r²SCAN run on (021) Al4 La2 O9 surface (Pbam) finished: surface energy = 1.16 J/m²
HSE06 run on O6 Pb2 Ta1 Tl1 (C2/m) finished: magnetic moment per atom = 0.00 Bohr magnetons per atom
r²SCAN run on Co1 Ru7 (P6̄m2) finished: degree of elongation of the equilibrium particle shape = 1, ECS flatness = 1.07, area-averaged γ of the equilibrium crystal shape (ECS) = 3.05 J/m², nanoparticle formation energy (size 5 nm) = 0.389 eV/atom, sphericity of the equilibrium crystal shape = 0.96, A({0001})/A_total from the Wulff construction = 12.7 %
r²SCAN run on (106) Co1 Ge4 Y2 surface (Amm2), spin polarization neglected finished: surface energy = 1.14 J/m²
r²SCAN run on (231) Fe1 Pt4 surface (I4/m) finished: surface energy = 1.82 J/m²
r2SCAN+rVV10 run on Au1 K2 P1 (Cmcm) finished: magnetic moment per atom = 0.00 Bohr magnetons per atom
r2SCAN+rVV10 run on Cl6 In1 K1 Rb2 (Fm3̄m) finished: crystal density = 2.85 g cm⁻³, cohesive energy (E_coh) = 3.29 eV/atom
r²SCAN run on Ba8 Cu8 O19 (P1) finished: volume = 14.7 Å³/atom
HSE06 run on Ba1 Mg2 O7 Si2 (Cmcm) finished: computed minimum direct energy gap = 6.29 eV
r²SCAN run on Nb1 O4 Si1 (Pnma) finished: volume = 11.6 Å³/atom
spin-polarised G₀W₀@r2SCAN (with r2SCAN+U's spin-orbit coupling added) run on GaCrO3 (R-3), start: r²SCAN finished: r2SCAN+G0W0 band gap with SOC = 4.47 eV, exchange splitting of the conduction band edge from G0W0 on top of r2SCAN including spin-orbit coupling = 0.00 eV, E(lowest empty d) − E_CBM (G₀W₀/r²SCAN + SOC) = 0.00 eV
r²SCAN run on K3SbSe4 (R3c) finished: single-particle level of the hole polaron measured from the VBM = 0.85 eV, self-trapping energy E_ST of a hole = 0.16 eV